DFT results

hexagonal Nb₃Ta₄ (P6/mmm, hexagonal); GGA-PBEsol; V/N: 18.0 Å3/atom
monoclinic Pb₃SSeTe (P2₁/m, monoclinic); PET-MAD-S 1.6 (machine-learned potential); lowest zone-center optical phonon frequency (negative if imaginary): 19.99 cm-1
hexagonal AlCuZr (101̄0) surface (P6̄2m, hexagonal), 22.7 Å film; HSEsol; vacuum work function: 3.53 eV
tetragonal Al₃Co₂ (101) surface (I4/mmm, tetragonal), 8.6 Å film; LDA; DOS near E_F (about ±0.2 eV): 0.603 states/eV per atom; spin polarization near the Fermi level: -12.37 %; largest atomic spin magnetic moment: 0.788 μB
Mg6In2Ga (P-62m); PET-OMat-S (machine-learned potential) (remark: without LO-TO splitting); highest Γ-point phonon frequency: 234 cm-1
tetragonal AlMnV₄ (P4/mmm, tetragonal); GGA-PBEsol; DOS near E_F (about ±0.4 eV): 1.129 states/eV per atom
Pd₃S₈V₂, atomically thin sheet; vdW-DF3-opt2; ionization potential (IP): 7.03 eV
tetragonal Co₂Rh (100) surface (P4/nmm, tetragonal), 3.9 Å film; PET-OMat-S (machine-learned potential); γ_surf: 2.38 J m-2
tetragonal CoInSc₂ (P4/mmm, tetragonal); vdW-DF2; net magnetization: 0.16 Bohr magnetons per atom
InPbClI2 (Cmcm), sheet, 2 layers; SOGGA; CBM effective mass: 0.53 m0
hexagonal Al₂NiPtTi₂ (112̄0) surface (P6̄m2, hexagonal), 8.7 Å film; LDA; vacuum work function: 4.64 eV
AlFeNi2C (P4/mmm); GGA-PBEsol; C13: 103.6 GPa; C33: 414.3 GPa; C44: 75.69 GPa; largest atomic spin magnetic moment: 0.744 μB; ν_VRH: 0.305; v_L (polycrystal): 7.096 km/s
orthorhombic Ag₃Au₈Ga₂ (Cmmm, orthorhombic), neutral native Au interstitial, 26-atom cell, from the pure elements; HSE (remark: doubtful: it includes the strain energy of another functional's geometry); defect formation energy: -0.33 eV
monoclinic AsS₅Sc₃Y₃ (Cm, monoclinic); HSE; calculated band-gap energy: 0.00 eV
Cr3N2 (R-3c), (0001) surface, 7.1 Å film; HSE; vacuum work function: 5.67 eV
monoclinic Co₄Ga₃Hf₂ (010) surface (C2/m, monoclinic), 4.3 Å film; HSE (remark: doubtful); vacuum work function: 3.96 eV